ScInN2 (P3m1) was studied in revPBE+D3(BJ)-ATM, where its static relative permittivity equals 13. Within LDA (VWN), ordered Hf$_{0.5}$Zr$_{0.5}$S$_2$ (P$\bar{3}$m1, trigonal) is found to have an electron effective mass m* of 0.57 m0. Within PBE, Mg3Zn5Se2Te6 (R3m) is found to have a calculated direct band gap of 0.930 eV. Within rev-vdW-DF2, NbZrN2 (P4/mmm) is found to have a formation energy from the elements of -1.6 eV atom⁻¹.